{"formula": "amorphous Ta50Bi30Al12Nb8 oxide", "xc": "r²SCAN+rVV10", "remark": "a learned potential made the glass", "mean Born effective charge (BEC) on aluminum atoms [e]": 3.11, "mean Born effective charge (BEC) on bismuth atoms [e]": 4.27, "mean Born effective charge (BEC) on niobium atoms [e]": 5.75, "mean Born effective charge (BEC) on oxygen atoms [e]": -2.46, "mean Born effective charge (BEC) on tantalum atoms [e]": 6.00}
{"formula": "amorphous Hf53Lu47 oxide", "xc": "r²SCAN+rVV10", "remark": "a learned potential made the glass", "mean Born effective charge (BEC) on hafnium atoms [e]": 4.81, "mean Born effective charge (BEC) on lutetium atoms [e]": 3.71, "mean Born effective charge (BEC) on oxygen atoms [e]": -2.43}
{"formula": "amorphous La₀.₄Zr₀.₃₁Ti₀.₂₉Ox", "xc": "r²SCAN+rVV10", "remark": "a learned potential made the glass", "mean Born effective charge (BEC) on lanthanum atoms [e]": 4.32, "mean Born effective charge (BEC) on oxygen atoms [e]": -2.58, "mean Born effective charge (BEC) on titanium atoms [e]": 4.59, "mean Born effective charge (BEC) on zirconium atoms [e]": 5.09}
{"formula": "amorphous Zr₀.₅₈Al₀.₃₇Ti₀.₀₅Ox", "xc": "r²SCAN+rVV10", "remark": "a learned potential made the glass", "mean Born effective charge (BEC) on aluminum atoms [e]": 2.98, "mean Born effective charge (BEC) on oxygen atoms [e]": -2.35, "mean Born effective charge (BEC) on titanium atoms [e]": 4.66, "mean Born effective charge (BEC) on zirconium atoms [e]": 5.01}
{"formula": "amorphous Si-Al-O-N (cation ratio Si:Al = 79:21, N/(N+O) = 0.51)", "xc": "r²SCAN+rVV10", "remark": "a learned potential made the glass", "mean Born effective charge (BEC) on aluminum atoms [e]": 2.74, "mean Born effective charge (BEC) on nitrogen atoms [e]": -2.24, "mean Born effective charge (BEC) on oxygen atoms [e]": -1.90, "mean Born effective charge (BEC) on silicon atoms [e]": 3.21}
{"formula": "amorphous As–Te–Se (5 at.% As, 58 at.% Te and 37 at.% Se)", "xc": "r²SCAN+rVV10", "remark": "a learned potential made the glass", "mean Born effective charge (BEC) on arsenic atoms [e]": 1.68, "mean Born effective charge (BEC) on selenium atoms [e]": -1.23, "mean Born effective charge (BEC) on tellurium atoms [e]": 0.63}
{"formula": "amorphous zirconium tellurium oxide (Te/(Zr+Te) = 0.5)", "xc": "r²SCAN+rVV10", "remark": "a learned potential made the glass", "mean Born effective charge (BEC) on oxygen atoms [e]": -2.34, "mean Born effective charge (BEC) on tellurium atoms [e]": 4.13, "mean Born effective charge (BEC) on zirconium atoms [e]": 5.27}
{"formula": "amorphous Al₀.₄₂Mg₀.₂₄Hf₀.₂₂Y₀.₁₂Ox", "xc": "r²SCAN+rVV10", "remark": "a learned potential made the glass", "mean Born effective charge (BEC) on aluminum atoms [e]": 2.82, "mean Born effective charge (BEC) on hafnium atoms [e]": 4.63, "mean Born effective charge (BEC) on magnesium atoms [e]": 2.08, "mean Born effective charge (BEC) on oxygen atoms [e]": -2.10, "mean Born effective charge (BEC) on yttrium atoms [e]": 3.72}
{"formula": "amorphous Ge–Te–Se (23 at.% Ge, 38 at.% Te and 39 at.% Se)", "xc": "r²SCAN+rVV10", "remark": "a learned potential made the glass", "mean Born effective charge (BEC) on germanium atoms [e]": 2.42, "mean Born effective charge (BEC) on selenium atoms [e]": -1.35, "mean Born effective charge (BEC) on tellurium atoms [e]": -0.06}
{"formula": "amorphous SiPOx (Si:P = 80:20)", "xc": "r²SCAN+rVV10", "remark": "a learned potential made the glass", "mean Born effective charge (BEC) on oxygen atoms [e]": -1.56, "mean Born effective charge (BEC) on phosphorus atoms [e]": 3.38, "mean Born effective charge (BEC) on silicon atoms [e]": 3.25}
{"formula": "amorphous Si₀.₆₁La₀.₃B₀.₀₉Ox", "xc": "r²SCAN+rVV10", "remark": "a learned potential made the glass", "mean Born effective charge (BEC) on boron atoms [e]": 2.29, "mean Born effective charge (BEC) on lanthanum atoms [e]": 3.93, "mean Born effective charge (BEC) on oxygen atoms [e]": -1.87, "mean Born effective charge (BEC) on silicon atoms [e]": 3.28}
{"formula": "amorphous Si₀.₆₃B₀.₁₉P₀.₁La₀.₀₈Ox", "xc": "r²SCAN+rVV10", "remark": "a learned potential made the glass", "mean Born effective charge (BEC) on boron atoms [e]": 2.31, "mean Born effective charge (BEC) on lanthanum atoms [e]": 3.80, "mean Born effective charge (BEC) on oxygen atoms [e]": -1.63, "mean Born effective charge (BEC) on phosphorus atoms [e]": 3.48, "mean Born effective charge (BEC) on silicon atoms [e]": 3.24}
{"formula": "amorphous boron aluminum oxide (Al/(B+Al) = 0.42)", "xc": "r²SCAN+rVV10", "remark": "a learned potential made the glass", "mean Born effective charge (BEC) on aluminum atoms [e]": 2.79, "mean Born effective charge (BEC) on boron atoms [e]": 2.20, "mean Born effective charge (BEC) on oxygen atoms [e]": -1.63}
{"formula": "amorphous Zr₀.₅Ti₀.₄Ba₀.₁Ox", "xc": "r²SCAN+rVV10", "remark": "a learned potential made the glass", "mean Born effective charge (BEC) on barium atoms [e]": 2.93, "mean Born effective charge (BEC) on oxygen atoms [e]": -2.54, "mean Born effective charge (BEC) on titanium atoms [e]": 4.82, "mean Born effective charge (BEC) on zirconium atoms [e]": 5.22}
{"formula": "amorphous Si–As–Se (45 at.% Si, 6 at.% As and 49 at.% Se)", "xc": "r²SCAN+rVV10", "remark": "a learned potential made the glass", "mean Born effective charge (BEC) on arsenic atoms [e]": -0.53, "mean Born effective charge (BEC) on selenium atoms [e]": -1.30, "mean Born effective charge (BEC) on silicon atoms [e]": 1.48}
{"formula": "amorphous Si-Y-Al-O-N (cation ratio Si:Y:Al = 58:37:5, N/(N+O) = 0.15)", "xc": "r²SCAN+rVV10", "remark": "a learned potential made the glass", "mean Born effective charge (BEC) on aluminum atoms [e]": 2.69, "mean Born effective charge (BEC) on nitrogen atoms [e]": -2.26, "mean Born effective charge (BEC) on oxygen atoms [e]": -1.95, "mean Born effective charge (BEC) on silicon atoms [e]": 3.19, "mean Born effective charge (BEC) on yttrium atoms [e]": 3.66}